Within r2SCAN meta-GGA, orthorhombic MgPbTi$_{2}$O$_{6}$ in No. 25 is found to have a formation energy of -2.77 eV/atom. rhombohedral SrMg$_{2}$Cu in No. 160 was studied in r2SCAN meta-GGA, where its resistivity times mean free path, ρλ (in the basal plane) equals 11.07 10⁻¹⁶ Ω m² and its resistivity times mean free path, ρλ (along c) equals 19.36 10⁻¹⁶ Ω m². trigonal BAl$_{3}$N$_{2}$P$_{2}$ in No. 156 was studied in HISS, where its volume equals 13.9 Å³/atom. Within TASK, rhombohedral ordered Cs$_{0.5}$K$_{0.5}$Br in No. 166 (at 1 gigapascals) is found to have a computed band gap of 7.63 eV. Within HSE06 hybrid DFT, rhombohedral Ni$_{3}$Sn$_{2}$Pb in No. 155 is found to have a computed band gap of 0.00 eV. Within HSE06 hybrid DFT, AuGeAs in R3m (remark: doubtful: it includes the strain energy of another functional's geometry) is found to have a formation energy of -0.06 eV/atom. Within GGA-PBEsol, tetragonal SrZnAsF in No. 129 (remark: without LO-TO splitting) is found to have a highest zone-center phonon frequency of 293 cm-1. Within r2SCAN+D3(BJ), tetragonal scheelite BiVO4 in I41/a (+2% uniaxial strain along [001]) is found to have a computed smallest direct gap of 2.504 eV.